Within one-shot HSE06 on r2SCAN+rVV10 orbitals and geometries, a free-standing (101) film of 8 cation layers cut from polar orthorhombic (Pca21) ZrO2 (polar axis c, with 3 × (O added as a peroxide) on each face per 37 Å² cell) (remark: not checked against measurements; the k-mesh can miss a band edge) is found to have an ionisation energy (polarization's positive face) of 6.18 eV, an ionisation energy (polarization's negative face) of 8.13 eV, an electron affinity (polarization's positive face) of 3.06 eV, an electron affinity (polarization's negative face) of 5.01 eV and a computed band gap (counting any surface states) of 3.1 eV.
Within DD-RSH-CAM, interstitial Ti in MgO (Fm-3m) is found to have a distance from the Ti atom to its nearest neighbour, O (charge +3) of 1.92 Å, a distance from the Ti atom to its nearest neighbour, O (charge +2) of 1.84 Å, a distance from the Ti atom to its nearest neighbour, O (charge +1) of 1.97 Å and a distance from the Ti atom to its nearest neighbour, O (charge 0) of 1.76 Å.
Within r2SCAN+rVV10, the reaction Hf* + 4 F* + 3 C2H6(g) → Hf vacancy + HfF(C2H5)3(g) + 3 HF(g) at a top Hf atom (originally bonded to 5 F and 1 O) on amorphous HfO$_{2}$ with 6.7 F/nm² (1.19 nm² supercell) (remark: this method missed its lab check on which materials etch; one patch of a glass that a learned potential made; the surface is metastable, as it has a lower form) is found to have an overall reaction energy per atom removed of 11.78 eV.
the reaction CH3CHNHCH3* → CH3CNHCH3* + H* on Ni/Si-terminated NiSi(111) was studied in harmonic transition-state theory on optB88-vdW//rev-vdW-DF2 (remark: the same calculation in rev-vdW-DF2 missed its lab check on barriers; the barrier may be too low, as DFT didn't follow the whole path), where its log10 of the forward rate constant in s⁻¹ (200 °C) equals 3.1, its log10 of the forward rate constant in s⁻¹ (300 °C) equals 5.1, its log10 of the forward rate constant in s⁻¹ (400 °C) equals 6.5 and its log10 of the backward rate constant in s⁻¹ (300 °C, per site at unit coverages) equals 3.5.
A full inhibitor layer of dichlorodimethylsilane (bound by SiMe2Cl2 + H* → SiC2H6Cl* + HCl) on a-SiO$_{2}$ slab with 4.1 surface OH per nm² (2.8 molecules per nm² in a 1.45 nm² surface cell) was studied in ωB97M-V//r2SCAN+rVV10 (remark: r2SCAN+rVV10 missed its lab check on layers' densities and losses; one patch of a glass that a learned potential made; the slab has a lower form; this layer may not form), where its mean reaction energy per molecule equals -0.45 eV and its reaction energy of putting back the most weakly held molecule equals -0.40 eV.
Rh(CH$_{2}$CHCH$_{2}$)$_{2}$* dissociation to Rh(CH$_{2}$CHCH$_{2}$)(CH$_{2}$CHCH)* + H* on Si-terminated RhSi(011), a MnP-type structure indexed with b < a < c was studied in harmonic transition-state theory on rev-vdW-DF2 (remark: this method missed its lab check on barriers), where its log10 of the forward rate constant in s⁻¹ (200 °C) equals 6.2, its log10 of the forward rate constant in s⁻¹ (300 °C) equals 7.3, its log10 of the forward rate constant in s⁻¹ (400 °C) equals 8.1 and its log10 of the backward rate constant in s⁻¹ (300 °C, per site at unit coverages) equals 5.6.
a free-standing (101) film of 6 cation layers cut from tetragonal (P42/nmc) Hf0.5Zr0.5O2 (indexed on a 3.6 × 3.6 × 5.2 Å cell, Hf and Zr in alternate planes, bare, doped with 2 N for O and 1 O vacancy per 45 Å² cell, dopants in the outermost cation layer) was studied in one-shot HSE06 on r2SCAN+rVV10 orbitals and geometries (remark: the same calculation in r2SCAN+rVV10 missed its lab check; the doped film is only metastable; the doped film is only metastable with the dopants in the middle), where its segregation energy from the film's middle (negative if favorable) equals -0.317 eV per N.
Within r2SCAN + spin-orbit coupling + Boltzmann transport with a constant mean free path, YPtIn (P-62m) (r2SCAN structure) (remark: the same calculation in r2SCAN missed its lab check; so anisotropic that a polycrystal's value can lie far from the mean) is found to have an apparent carrier density from the size of the mean Hall coefficient at 295 K of 1.26 ×10²² cm⁻³ and a Hall mobility at 295 K per nm of mean free path of 2.73 cm²/(V s).